We ran r2SCAN+rVV10 on zirconium silicon telluride (ZrSiTe) in P4/nmm and found that its formation energy is -0.91 eV atom⁻¹.
We ran DFT (r2SCAN) on Zn2FeCr3O8 in R-3m and found that its formation energy is -2.12 eV atom⁻¹.